Simulation summary

DFT (r2SCAN) gives orthorhombic zinc germanium nitride a relative change in cell parameter a (%) for a relative volume change of 1% of 0.33, an axial strain ε<sub>b</sub> (%) at a volume strain of 1% of 0.35 and a Δc/c<sub>0</sub> in percent at a ΔV/V<sub>0</sub> of 1% of 0.32.
r2SCAN+U gives monoclinic VScLa<sub>2</sub>O<sub>6</sub> in P2<sub>1</sub>/c an average volume per atom of 12.8 Å^3/atom.